DFT results

We ran r2SCAN meta-GGA on triclinic PbK₄O₄ [No. 2] and found that its mean on site force constant (K) is 45 N/m, its mean on site force constant (Pb) is 360 N/m and its mean on site force constant (O) is 115 N/m. We ran r2SCAN meta-GGA on hexagonal CoEuOS [No. 186] and found that its mean on site force constant (Eu) is 132 N/m, its mean on site force constant (Co) is 142 N/m, its mean on site force constant (O) is 149 N/m and its mean on site force constant (S) is 125 N/m. We ran r2SCAN meta-GGA on rhombohedral Sr₃LiSbO₆ [No. 167] and found that its mean on site force constant (Li) is 33 N/m, its mean on site force constant (Sr) is 130 N/m, its mean on site force constant (Sb) is 617 N/m and its mean on site force constant (O) is 167 N/m. When In2CrTe4 [P-3m1] is calculated with r2SCAN+rVV10, the mean on site force constant (In) is 109 N/m, the mean on site force constant (Cr) is 79 N/m and the mean on site force constant (Te) is 88 N/m.